Simulation summary

VMo in Fd-3m, Va_Mo^0, supercell size: 32 atoms by GGA-PBEsol → electronic density of states near the Fermi level (within about 0.4 eV) 0.977 states/eV per atom
FeGa in R-3m by r²SCAN → electronic density of states near the Fermi level (within about 0.4 eV) 0.456 states/eV per atom, spin polarization P close to the Fermi level -55.52 %, highest spin moment of any atom 2.660 Bohr magnetons
LaYAuSi3 in Fmmm, neutral Si-on-Au antisite, 24-atom cell by mTASK → electronic density of states near the Fermi level (within about 0.4 eV) 0.284 states/eV per atom
L12 trinickel aluminide, Ge_Ni, 1-in-24 replacement by r²SCAN → electronic density of states near the Fermi level (within about 0.4 eV) 0.633 states/eV per atom, spin polarization P close to the Fermi level -31.90 %, total spin magnetic moment of the cell 3.658 Bohr magnetons, highest spin moment of any atom 0.338 Bohr magnetons
LaZnGa3 in I-4m2 by r²SCAN → electronic density of states near the Fermi level (within about 0.4 eV) 0.262 states/eV per atom
Mn6Co5Ni in Immm, neutral Mn vacancy (next to 6 Co and 2 Ni), 24-atom cell by HSE (remark: doubtful: the cells may be in different spin or electronic states, so their differences needn't come from the stated change) → electronic density of states near the Fermi level (within about 0.4 eV) 0.370 states/eV per atom, spin polarization P close to the Fermi level -47.18 %, total spin magnetic moment of the cell 58.24 Bohr magnetons
UCoAl in P-62m by LDA → electronic density of states near the Fermi level (within about 0.4 eV) 1.702 states/eV per atom, spin polarization P close to the Fermi level 28.25 %, highest spin moment of any atom 0.799 Bohr magnetons
C15 TiCo2 in Fd-3m, Cr substituting for Ti, 1 in 8 by GGA-PBEsol → electronic density of states near the Fermi level (within about 0.4 eV) 1.398 states/eV per atom, spin polarization P close to the Fermi level -5.69 %, total spin magnetic moment of the cell 5.419 Bohr magnetons, highest spin moment of any atom 2.459 Bohr magnetons
Ta2W3Mo4 in P-3m1, substitutional vanadium impurity at the Mo site (next to 1 Mo, 3 Ta and 4 W), 1-in-16 replacement by GGA-PBEsol → electronic density of states near the Fermi level (within about 0.4 eV) 0.436 states/eV per atom
SrHfCu4Al2 in P-6m2, v_Sr^0, supercell size: 32 atoms by r²SCAN → electronic density of states near the Fermi level (within about 0.4 eV) 0.441 states/eV per atom
RuPdGa2 in Fm-3m, Fe_Ru, 1-in-8 replacement by r²SCAN → electronic density of states near the Fermi level (within about 0.4 eV) 0.399 states/eV per atom, spin polarization P close to the Fermi level 0.81 %, total spin magnetic moment of the cell 1.386 Bohr magnetons, highest spin moment of any atom 2.124 Bohr magnetons
CrB-type YSi in Cmcm, Zr substituting for Y, 1 in 16 by r²SCAN → electronic density of states near the Fermi level (within about 0.4 eV) 0.484 states/eV per atom